DFT results

B3LYP-D4/C-PCM gives the aqueous SiH(SiH₃)₂-H + OH⁻ reaction (Si-H cleavage, Si cluster model) (6 further explicit waters, etchant at 1 mol/L, associative path) (remark: this method missed its lab check) a ΔG(lower → upper point) at T = 25 °C using the barrier-determining pair from ωB97M-V of 81.5 kJ mol⁻¹. RPBE//r²SCAN+rVV10 predicts that the etch step *NbO + *F → NbOF(g) (the Nb is an adatom, and takes F from the terrace) on Nb(110) with 3.3×10¹⁴ F/cm² on its terrace (1.23 nm² cell) (remark: not checked against measurements; its electronic state is in doubt; the open-shell product is less sure) has an E_rxn to the isolated products of 3.55 eV. RPBE predicts that diffusion of the Ru vacancy along the Σ5 (310)[001] symmetric tilt grain boundary in CsCl-type RuAl (remark: not checked against measurements) has a segregation energy referenced to the identical defect in bulk RuAl (negative values favor segregation) of -0.85 eV. ωB97M-V//ωB97X-D3(BJ) predicts that the gas-phase dissociative electron attachment e⁻ + AlCl3(NHMe2) → AlCl3⁻ + HNMe2 (remark: not checked against measurements) has a thermochemical onset at 0 K of 0.62 eV. r²SCAN+rVV10 gives tetragonal (P42/nmc) ZrO2 with La on 6.25% of the cation sites and Mo on 3.12% of the cation sites (stress-free, one quasi-random Zr29La2MoO64 cell) a crystal density of 6.116 g/cm^3 and an effective polar phonon frequency of 235 cm⁻¹. B2GP-PLYP-D3(BJ)//ωB97X-D3(BJ) gives the gas-phase ion-pair formation e⁻ + O3 → O2⁺ + O⁻ + e⁻ (parent molecule: ozone) (remark: not checked against measurements) a thermochemical onset at 0 K of 10.96 eV. ωB97M-V//ωB97X-D3(BJ) predicts that gaseous HfCp2⁻ (quartet, anion of: bis(cyclopentadienyl)hafnium) (remark: more diffuse functions might bind the anion more) has an electronic energy difference E(doublet) − E(quartet) of 0.15 eV. r²SCAN+rVV10 gives a gain peak (mostly the O-H stretch of hydrogen-bonded OH bonded to two Al and Hf) in the infrared difference spectrum (after less before, reacting groups only, field normal to the surface, 20 cm-1 line width) of the step O-H* + Hf(OMe)4 → O-Hf(OMe)3* + MeOH on hydroxylated α-Al₂O₃(0001) (15.3 bridging OH/nm²) (1.4 nm² cell) (remark: not checked against measurements; the product may have lower forms) an integrated absorption intensity A gained per cell, as for one IR line of equal height of 1.8 km/mol.